Calculated properties

DFT-HSE06 gives an O_i-O_i pair in orthorhombic HfO2 (Pca21) (charge +1, spin 1/2, about C1 symmetry, nucleus: O with 1 O at 1.43 Å and 3 Hf at 2.08 to 2.73 Å, part of the defect, 3.19 Å from the atom with the most spin) (remark: this charge is never the stable one; the electron may be partly the host's own) a ¹⁷O A-tensor eigenvalue of smallest magnitude of 1.40 MHz, a ¹⁷O HFC principal value Aii (second largest in magnitude) of 1.51 MHz, a largest-magnitude principal value of the ¹⁷O hyperfine tensor of -15.2 MHz and a core-polarisation term of the isotropic ¹⁷O HFCC of 4.50 MHz. DFT-HSE06 gives the Co_Hf defect in hafnon (HfSiO4) (charge +1, spin 3, about C1 symmetry, nucleus: O with 1 Si at 1.64 Å, 1 Co at 1.93 Å and 1 Hf at 2.28 Å, 1.93 Å from the atom with the most spin) (remark: a lower, rearranged state exists; the ground state is unsure) a ¹⁷O A-tensor eigenvalue of smallest magnitude of -12.8 MHz, a ¹⁷O HFC principal value Aii (second largest in magnitude) of -16.5 MHz, a largest-magnitude principal value of the ¹⁷O hyperfine tensor of -20.3 MHz and a core-polarisation term of the isotropic ¹⁷O HFCC of 3.41 MHz. DFT-HSE06 gives the Ir_i defect in corundum (Al2O3) (charge +2, spin 1/2, about Ci symmetry, nucleus: O with 4 Al at 1.90 to 2.15 Å and 1 Ir at 2.03 Å, 2.03 Å from the atom with the most spin, mean of 4 alike) a ¹⁷O A-tensor eigenvalue of smallest magnitude of -2.03 MHz, a ¹⁷O HFC principal value Aii (second largest in magnitude) of -2.36 MHz, a largest-magnitude principal value of the ¹⁷O hyperfine tensor of -6.99 MHz and a core-polarisation term of the isotropic ¹⁷O HFCC of 0.25 MHz. DFT-HSE06 predicts that the W_Zr defect in baddeleyite (ZrO2) (charge -1, spin 3/2, about C1 symmetry, nucleus: O with 3 Zr at 2.13 to 2.28 Å and 1 W at 2.20 Å, 2.2 Å from the atom with the most spin) has a ¹⁷O A-tensor eigenvalue of smallest magnitude of 0.50 MHz, a ¹⁷O HFC principal value Aii (second largest in magnitude) of -3.68 MHz, a largest-magnitude principal value of the ¹⁷O hyperfine tensor of -4.69 MHz and a core-polarisation term of the isotropic ¹⁷O HFCC of 1.13 MHz. DFT-HSE06 gives Os on Ge's site in rutile GeO2 (P42/mnm) (charge 0, spin 1, about D2h symmetry, nucleus: O with 3 Ge at 1.88 to 1.91 Å, 3.93 Å from the atom with the most spin, mean of 8 alike) a ¹⁷O A-tensor eigenvalue of smallest magnitude of -0.87 MHz, a ¹⁷O HFC principal value Aii (second largest in magnitude) of -0.92 MHz, a largest-magnitude principal value of the ¹⁷O hyperfine tensor of -2.00 MHz and a core-polarisation term of the isotropic ¹⁷O HFCC of 0.17 MHz. DFT-HSE06 gives the Co_Hf defect in HfZrO4 (Pc) (polar orthorhombic phase, Hf and Zr in alternate (001) planes, charge -3, spin 1, about C1 symmetry, nucleus: O with 2 Zr at 2.09 to 2.14 Å and 1 Hf at 2.16 Å, 2.42 Å from the atom with the most spin) a ¹⁷O A-tensor eigenvalue of smallest magnitude of -7.13 MHz, a ¹⁷O HFC principal value Aii (second largest in magnitude) of -7.24 MHz, a largest-magnitude principal value of the ¹⁷O hyperfine tensor of -11.3 MHz and a core-polarisation term of the isotropic ¹⁷O HFCC of 0.43 MHz. DFT-HSE06 predicts that a Zr_Si-O_i pair in α-quartz SiO2 (charge -1, spin 1/2, about C1 symmetry, nucleus: O with 1 Si at 1.68 Å and 1 Zr at 2.05 Å, part of the defect, 2.04 Å from the atom with the most spin) has a ¹⁷O A-tensor eigenvalue of smallest magnitude of 48.1 MHz, a ¹⁷O HFC principal value Aii (second largest in magnitude) of 49.6 MHz, a largest-magnitude principal value of the ¹⁷O hyperfine tensor of -170 MHz and a core-polarisation term of the isotropic ¹⁷O HFCC of 63.1 MHz. DFT-HSE06 gives a Mg_In-Zr_In pair in bixbyite In2O3 (Ia-3) (charge +1, spin 1/2, on the In site with 6 O at a mean 2.18 Å and the In site with 6 O at a mean 2.19 Å, about C1 symmetry, nucleus: O with 1 Mg at 2.19 Å and 2 In at 2.19 to 2.29 Å, with the most spin) a ¹⁷O A-tensor eigenvalue of smallest magnitude of 72.4 MHz, a ¹⁷O HFC principal value Aii (second largest in magnitude) of 74.1 MHz, a largest-magnitude principal value of the ¹⁷O hyperfine tensor of -277 MHz and a core-polarisation term of the isotropic ¹⁷O HFCC of 101 MHz.